r²SCAN on r²SCAN+rVV10 geometries run on bare Mo(110) slab, surface Mo atom (bonded to H and 10 Mo; level with the adsorbate-free surface's top heavy atom; one of 2 alike) beside reacted SiH2(NEt2)2 (split into C8H21N2Si (on Mo) and H (on Mo)), surface coverage 0.65 nm⁻² (remark: other products may be lower) finished: Bader charge on Mo in the ground state = 0.10 e, Bader atomic charge q(Mo) in the core-hole final state, hole charge counted = -0.34 e, full span of initial-state Mo 3d5/2 XPS shifts within the set of like atoms (highest − lowest) = 0.14 eV